First-principles data

At the r2SCAN+rVV10 level, gallium antimonate [I4_1md, tetragonal] shows a volume of 10.7 Å³ per atom.

According to r2SCAN+D4, averaged at 300 K, Zn2SeCl2 [I-4m2, tetragonal] has a mean hole mass of 0.75 mₑ.

At the DFT-r2SCAN level, MgTe2O5 [Pbcn] shows a computed Kane energy of the transition across the least direct gap of 0.00 eV.

According to DFT-HSE06, thallium(I) carbonate [C2/m, monoclinic] has a net magnetic moment of 0.00 μB per atom.